RPBE gives Mg/Nb(110), single adatom at a close-packed step (remark: the same calculation in r2SCAN+rVV10 missed its lab check on barriers; the slab's magnetism may be an artefact) an activation energy for adatom hopping on the upper terrace of 0.078 eV, an E$_d$ for hopping along the lower side of the step edge of 0.134 eV, an activation energy for hopping down over the step edge, starting at the upper edge of 0.456 eV, an ESB for a descending hop (descent transition state relative to terrace transition state) of 0.426 eV, a step-descent barrier by exchange, from the upper step edge of 0.976 eV and an additional step-edge barrier for exchange descent, taken as descent saddle energy minus terrace saddle energy of 0.947 eV.
r2SCAN on r2SCAN+rVV10 geometries gives a C atom (in a molecule with no bond to the surface; bonded to O and 2 C) of intact adsorbed acetone on dimerized Si(100) (2×1) fully covered by OH/H pairs, one per dimer, with the OH groups in line along one side of the row (areal coverage of 0.85 per square nanometer) (remark: the surface is metastable, as it has a lower form; at best metastable, as a reacted form is lower; less sure, as electrons probably drifted into a level that the hole pulls down; a charge-transfer final state, so the main line may lie higher) a Bader charge of C with the core hole (hole charge included) of -0.16 e and a change in adsorbate Bader electron population from the ground state to the core-hole state (overestimates electron transfer) of 0.71.
r2SCAN molecular dynamics gives the recoil ejection of N from the surface of bare TiN(111), ending in Ti (9.892 eV N recoil perpendicular to and away from the surface, site 1.14 Å below the outermost atom, 6 N–Ti surface bonds, cell area 0.93 nm², 0 K, one run) an atomic-sphere magnetic moment of the N at t = 38.97 fs of 1.37 μB, an atomic-sphere magnetic moment of the N at t = 47.83 fs of 1.61 μB, an atomic-sphere magnetic moment of the N at t = 61.23 fs of 1.78 μB and an atomic-sphere magnetic moment of the N at t = 77.44 fs of 1.87 μB.
rev-vdW-DF2 predicts that an ordered monolayer of the phosphonic acid C7H9O3P (R-PO(OH)2 → RPO3H* + ½ H2, R = benzyl) on clean Ir(111) (molecules packed at 3.93 per nm², 2 to a cell) has a mean molecule–substrate bond count of 2 per molecule and a mean bonding distance between oxygen in the molecule and iridium in the surface of 2.17 Å.
r2SCAN with HSE06 band edges predicts that Li replacing Ti in rhombohedral BaTiO$_3$ (under the most favourable growth conditions for the dopant, Δμ_Li = -2.53 eV and Δμ_Ti = -8.9 eV relative to the elemental phases) (remark: not checked against measurements) has a ΔE$_f$(q = 0) with the Fermi energy at the VBM of 3.07 eV, a ΔE$_f$(q = -3) with the Fermi energy at the VBM of 5.92 eV and a formation energy (E$_F$ = E$_g$/2) of -0.02 eV.
DFT-PBEsol predicts that a (111) superlattice of perovskite SrZrO3 and BaZrO3 (1 and 1 cation planes in turn, stress-free, space group Pmn21, pseudocubic axes a ≤ b ≤ c, single domain at 0 K and fixed strain) (remark: not checked against measurements; the cell is polar, so this may be a frozen ferroelectric's response) has a lowest principal static dielectric constant of 37.3, an intermediate principal value of the static permittivity tensor of 43.1 and a static relative permittivity ε$_r$ (maximum principal value) of 47.6.
HSE06//r2SCAN+rVV10 predicts that the removal of one surface atom as AsF3(g) on initially bare GaAs(110), after adsorbing 17.7 F per nm² (1.35 nm² cell) (remark: not checked against measurements; a rebuilt layer, which a real surface needn't reach; an upper bound) has a lowest-energy removal cost among the sites examined, any ligands taken off the surface of 0.71 eV.
r2SCAN+rVV10 gives the initially bare monoclinic WO$_3$ (001) surface at a HBr coverage of 3.7 nm⁻² (1.08 nm^2 surface supercell) a mean QTAIM (Bader) atomic charge in the starting surface, surface W subsequently bonded to 1 added Br of 3.13 e, a mean net atomic charge (Bader) after modification, surface W with 1 added Br neighbors of 3.07 e, a mean W–O back-bond length before modification, for back bonds that stay intact, surface W bonded to 1 of the added Br of 1.851 Å and a mean d(W–O) of intact back bonds, post-modification, surface W with 1 added Br of 1.888 Å.
G0W0@ωB97X-D3(BJ)//ωB97X-D3(BJ) predicts that gaseous BMeBr2 (name: dibromo(methyl)borane) has an ionisation energy of occupied level 1, counted from the highest, degenerate levels grouped of 10.6 eV, an ionisation energy of occupied level 2, counted from the highest, degenerate levels grouped of 11.0 eV, an ionisation energy of occupied level 3, counted from the highest, degenerate levels grouped of 11.0 eV, an ionisation energy of occupied level 4, counted from the highest, degenerate levels grouped of 12.0 eV, an ionisation energy of occupied level 5, counted from the highest, degenerate levels grouped of 12.9 eV and an ionisation energy of occupied level 6, counted from the highest, degenerate levels grouped of 13.7 eV.
r2SCAN+rVV10 predicts that a single Ni adatom at a close-packed step of Ag(100) (remark: the adatom is metastable, as it's lower once it enters or rearranges the surface; functionals disagree on its spin) has a first-neighbour Ag distance at the step foot of 2.54 Å, a net Bader charge at the bottom of the step of 0.11 e and an absolute Hirshfeld spin magnetic moment at the base of the step of 1.01 μB.
PBEsol on r2SCAN geometries gives Sb migration by the vacancy mechanism in Hf in P63/mmc (on Hf's site, paired with a vacancy of Hf) (remark: the same calculation in r2SCAN missed its lab check on differences between solutes) an activation energy of diffusion with equilibrium vacancies of 3.07 eV and an E$_a$ for diffusion at constant c$_v$ of 0.72 eV.
r2SCAN-D4//ωB97X-D3(BJ) predicts that the gas-phase formation of Hf(CH$_3$O)$_2$(OH)$_2$ and CH$_3$OH from Hf(CH$_3$O)$_3$(OH) and H$_2$O by protonolysis (remark: the same calculation in ωB97M-V missed its lab check on transition metals' reaction enthalpies) has an enthalpy of reaction at 298 K of 9.4 kJ/mol.
r2SCAN ΔSCF on r2SCAN+rVV10 geometries gives a Cl atom (in Cl4Mo; bonded to Mo, and to Au of the surface; one of 2 alike) of the adsorbed product of the step MoCl5 → MoCl4* + Cl* on clean Au(111) (areal coverage of 0.86 per square nanometer) (remark: not checked against measurements; the real surface's full reconstruction is left out; the product may have lower forms) a Cl 2p3/2 BE shift (after adding the work function of the surface without adsorbates, reference: Cl attached to H in HCl vapor) of -4.63 eV, a Cl 2p3/2 BE shift, initial-state part (adsorbate-free surface WF added, reference: Cl bonded to H in gas-phase HCl) of -0.36 eV and an electronic relaxation part of the work-function-corrected chlorine 2p3/2 XPS shift vs. Cl attached to H in HCl vapour (Φ of the adsorbate-free surface added) of -4.27 eV.
r2SCAN+rVV10 gives layered hexagonal Al$_{0.67}$Sc$_{0.33}$N (flatness imposed) with an As content of 8.33% on the anion sublattice (zero pressure, one Al$_{32}$Sc$_{16}$N$_{44}$As$_4$ SQS) an effective coordination number around Al of 4.0, a mean bond length at Al sites of 1.967 Å, an effective coordination number around Sc of 4.5, a mean bond length at Sc sites of 2.156 Å, an effective coordination number around N of 4.2 and a mean bond length at N sites of 2.006 Å.
RPBE//rev-vdW-DF2 gives the reaction H2* → 2 H* on Si-terminated Mo3Si(110) precovered with 17.7 H per nm² (cell cross-section 1.35 nm^2) (remark: the layer rearranges into a higher form than its reference, and a lower one may exist; the search may have missed a lower arrangement of the layer) a TS energy vs. gas-phase reactant of 0.56 eV and a transition-state destabilisation relative to the clean surface, both energies referenced to the gas (positive = less stable) of 0.47 eV.
r2SCAN+rVV10//rev-vdW-DF2 gives SiH$_3$N(CH$_3$)$_2$* → SiH$_2$N(CH$_3$)$_2$* + H* on Br-precovered, Si-terminated NbSi$_2$(10-12) (6.5 Br/nm²) (cell cross-section 1.53 nm^2) (remark: the same calculation in rev-vdW-DF2 missed its lab check on clean surfaces' barriers; the surface itself rearranges; the layer rearranges into a higher form than its reference, and a lower one may exist; getting through the layer probably has a higher barrier) a transition-state energy relative to the adsorbed reactant of 0.52 eV and a TS energy vs. gas-phase reactant of 0.11 eV.
RPBE + harmonic transition-state theory on rescaled r2SCAN geometries and vibrations gives interstitial F diffusion in TiC in Fm-3m (lowest-energy state has F occupying a C site with that C displaced, F$_2$ partial pressure 1 bar, assuming dilute solution and no compound) (remark: not checked against measurements; one saddle of the network is mostly a move of host atoms, with an assumed prefactor; a lower path may have been missed; beyond the dilute limit, so only a formal value) a log10 P (permeability in atoms/m/s, T = 100 °C) of -27.4, a log10 P (permeability in atoms/m/s, T = 400 °C) of -6.6 and a log10 P (permeability in atoms/m/s, T = 800 °C) of 3.0.
harmonic transition-state theory on r2SCAN+rVV10//rev-vdW-DF2 predicts that the surface reaction BH$_2$N(C(CH$_3$)(NCH$_3$))(CH$_3$)(ads) → Me-amd(ads) + BH$_2$(ads) on Co(0001) (Me-amd: N,N'-dimethylacetamidinate) (remark: the same calculation in rev-vdW-DF2 missed its lab check on barriers; a lower, chelated state may have been missed) has a log10 k$_{fwd}$ (s⁻¹) at 200 °C of 3.4, a log10 k$_{fwd}$ (s⁻¹) at 300 °C of 5.2 and a log10 k$_{fwd}$ (s⁻¹) at 400 °C of 6.5.
r2SCAN+rVV10 gives Re single atom + V_Te(top) in free-standing 1H-MoTe$_2$ monolayer (adsorbed from above) (remark: this method missed its lab check) a signed height from the midplane of the layer, positive above of 1.12 Å.
DFT-r2SCAN predicts that the H–Sn complex (H$_\text{i}$–Sn$_\text{Hf}$) in monoclinic HfO$_2$ in P2$_1$/c (overall spin moment 1 μB when the defect charge is 0, 0 μB when it is -1, metastable arrangement when it is 0) (remark: one charge is never the lowest (negative U); it has rearranged away from the named sites; such values missed their lab check) has a FWHM at 0 K of the luminescence from electron capture by a centre of charge 0 of 0.56 eV.
r2SCAN + transition-state theory with a kT/h prefactor gives a Si dangling bond (backed by three Si, a model of the Pb1 centre) near the interface of SiO$_2$ on Si(001), model 2 (1.1 Å into the Si from interface 2, total charge 0, reaction: Si• + HF → Si-F + H) (remark: one path at one site in one model; the released atom ends up bonded, not free; an end point may not be fully relaxed; not checked against measurements) a log10 k$_f$ (k$_f$ in s⁻¹, ZPE-corrected) at 125 °C of -0.9 and a log10 k$_f$ (k$_f$ in s⁻¹, ZPE-corrected) at 400 °C of 5.0.
RPBE at r2SCAN's lattice predicts that Cl on C's site next to Si on C's site in 4H-SiC in P63mc (4H polytype, charge +2, Cs symmetry, local vibrational mode: the 2nd highest of 2, in a phonon gap) (remark: its lab check passed, but had no case like this) has a ν$_{harm}$ of 675 cm-1.
PBEsol ΔSCF on r2SCAN+rVV10 geometries predicts that a surface Ga atom (bonded to H and 3 O; 0.2 Å above the adsorbate-free surface's top heavy atom) beside reacted SiH3(NiPr2) (split into C6H16NSi (on Ga and O) and H (on Ga)) on adsorbate-free β-Ga$_2$O$_3$(010) (areal coverage of 0.73 per square nanometer) (remark: its lab check passed, but had no case like this; the surface is metastable, as it has a lower form; its calibration, in a metal, may not carry over; other products may be lower) has a binding energy E$_b$ of the gallium 2p3/2 level with respect to the vacuum level of the surface without adsorbates (calibrated to one measured line) of 1122.74 eV.
one-shot HSE06 on r2SCAN+rVV10 orbitals and geometries gives a t-ZrO$_2$ (101) slab in vacuum (P42/nmc, 6 cation layers) (orientation indexed to a 3.6 × 3.6 × 5.2 Å cell, each surface covered with 2 H$_2$O, 2 substitutional La at Zr sites with 1 vacant O site in each 45 Å² lateral cell, dopants in the middle of the slab) (remark: not checked against measurements; sensitive to the arrangement of H; the k-mesh can miss a band edge) a higher of the two faces' vacuum levels minus the valence band edge energy of 7.70 eV, an IP (surface with the lower vacuum level) of 7.52 eV, an electron affinity χ on the side with the higher vacuum level of 2.27 eV, an electron affinity of the surface with the lower vacuum level of 2.09 eV and a calculated band-gap energy (counting any surface states) of 5.4 eV.
DFT-PBEsol predicts that Ruddlesden-Popper Sr4Ti3O10 with 1 La for Sr and 1 Sc for Ti in 2 formula units (lowest arrangement found, stress-free, space group P1, the ideal Ruddlesden-Popper cell's axes a ≤ b, single domain at 0 K and fixed strain) (remark: the same calculation in r2SCAN+rVV10 missed its lab check; the Ruddlesden-Popper cell can't hold tilts that may lower it; the cell is polar, so this may be a frozen ferroelectric's response) has a lowest principal static dielectric constant of 31.8, an intermediate principal value of the static permittivity tensor of 96.4 and a static relative permittivity ε$_r$ (maximum principal value) of 125.
harmonic transition-state theory on rev-vdW-DF2 predicts that the surface reaction SiH$_3$N(C(CH$_3$)(NCH(CH$_3$)$_2$))(CH(CH$_3$)$_2$)(ads) → iPr-AMD(ads) + SiH$_3$(ads) on δ-Ni$_2$Si(100) with Ni termination (lattice parameters b < a < c) (iPr-amd: N,N'-diisopropylacetamidinate) (remark: this method missed its lab check on barriers; a lower, chelated state may have been missed; it probably has a faster way to split) has a log10 k$_{fwd}$ (s⁻¹) at 200 °C of 1.8, a log10 k$_{fwd}$ (s⁻¹) at 300 °C of 3.7 and a log10 k$_{fwd}$ (s⁻¹) at 400 °C of 5.0.
DFT-PBEsol gives the band of the rock of CH3 bonded to C (mixed with the rock of CH3 bonded to N; one mode per cell) at the reacting site after the step (O)2Hf(NEtMe)2* + H2O → (O)2Hf(NEtMe)(OH)* + HNEtMe (earlier: Hf(NEtMe)4 binds at O-H and loses NEtMe as HNEtMe, then the grafted group loses NEtMe as HNEtMe to another O-H) on amorphous SiO$_2$ with 4.1 OH/nm² (supercell cross-section 1.5 nm²) (remark: not checked against measurements; one small patch, and a learned potential made the glass; the product may have lower forms; rough, from few k-points) an absolute IR intensity A per cell (E ∥ surface, both directions summed) of 0.4 km/mol.
harmonic transition-state theory on r2SCAN+rVV10//rev-vdW-DF2 gives the reaction AlCpI* → AlI* + (Cp)* on Al/Co-terminated CoAl(110) (remark: the same calculation in rev-vdW-DF2 missed its lab check on barriers; an adsorbate's ring lies on the surface, and has nearly left its metal; the energy of spin polarization is rev-vdW-DF2's; the program warned about an electronic state; the slab's lower magnetic state isn't used) a log10 k$_{fwd}$ (s⁻¹) at 200 °C of 6.5, a log10 k$_{fwd}$ (s⁻¹) at 300 °C of 7.7 and a log10 k$_{fwd}$ (s⁻¹) at 400 °C of 8.5.
PBEsol with a finer k-mesh on r2SCAN+rVV10 geometries predicts that an orthorhombic (Pca2_1) HfO$_2$(111) ferroelectric capacitor with Ru(0001) electrodes at zero bias (6 cation planes thick, hcp Ru strained to fit the film, abrupt single-domain model, polarization counted from cubic fluorite, with 1 O added for each outermost cation at its top interface, polarized away from the top interface) (remark: the same calculation in HSE06 missed its lab check) has an electron injection barrier at the electrode from which the polarization points away of 2.53 eV, an E$_C$ − E$_F$ at the interface that the polarisation points towards of 2.00 eV, a hole barrier height for polarization directed away from the interface of 1.76 eV and a p-type Schottky barrier with polarisation pointing towards the interface of 2.29 eV.
r2SCAN+rVV10 gives AsH$_3$* on rutile SnO$_2$(110) fluorinated with 4.7 on-top and 4.7 bridging F per nm² (undissociated, 0.78 molecules/nm²) (remark: not checked against measurements; depends on the slab's thickness) an adsorption energy, negative when adsorption is favourable of -0.38 eV.
DFT-r2SCAN gives the nearest metal to an H on metal at an O vacancy holding one H (charge -1; with two electrons trapped on metals) in amorphous gallium-zinc oxide (1:5 Ga:Zn) (remark: such values missed their lab check; a learned potential made the glass; some sites may ionize in a larger cell; some sites aren't minima in HSE06; most sites are probably less stable than at charge +1) an arithmetic mean of the unsigned ⁶⁷Zn quadrupole couplings C_Q (eQV_zz/h) at 19 such zinc sites of 19.2 MHz, a minimum magnitude of the ⁶⁷Zn quadrupolar coupling constant C_Q over 19 sites where that atom is Zn of 10.8 MHz, a 19-site maximum of the magnitude of C_Q = eQV_zz/h for Zn-67 where the atom in question is Zn of 38.7 MHz, a 1σ scatter of absolute ⁶⁷Zn C_Q values over 19 sites occupied by Zn of 6.7 MHz, a mean ⁶⁷Zn abs(C_Q), 4 sites bonded to 2 O and 1 H of 15.4 MHz and a mean ⁶⁷Zn abs(C_Q), 14 sites bonded to 3 O and 1 H of 18.8 MHz.
HISS gives Cr replacing In in ZB InP (spin state with total moment 2 μB for defect charge +1 and 3 μB for defect charge 0) (remark: may be a broken-symmetry spin state; from an extrapolated curve; such barriers missed their lab check, and real ones can be far lower) a classical electron trapping barrier from configuration-coordinate potential energy curves, defect charge +1 before capture of 2.31 eV.